Computed values

(1 0 0)-oriented tetragonal In2Ga3PAs4 surface (I-4m2), 4.1 Å slab
functional: PBE+D3(BJ)
remark: doubtful: it includes the strain energy of another functional's geometry
surface energy: 0.65 J/m2

Sr3Ca5 (I4/mmm)
functional: LDA
formation energy: 0.01 eV/atom